TiBr2Cl2 (space group C2)
functional: DFT-r2SCAN
remark: doubtful: it includes the strain energy of another functional's geometry
mixing enthalpy with respect to C2/c TiCl4 and C2/c TiBr4: 2.450 meV atom⁻¹